DFT results

crystal & functional & result \\
\hline
CdAs$_2$O$_6$(10$\bar{1}$1) (P$\bar{3}$1m) grown on MoTe$_2$(0001) (P6$_3$/mmc) & r²SCAN+rVV10 with HSE06 band edges & valence offset (film less substrate) -3.74 eV; conduction offset (film less substrate) -0.726 eV \\
P63/mmc Be(0001) on Fm-3m Cu(100), fit 3 & r²SCAN+rVV10 & work of separation 3.47 J/m²; shortest distance across 2.15 Å; contact potential 0.842 eV \\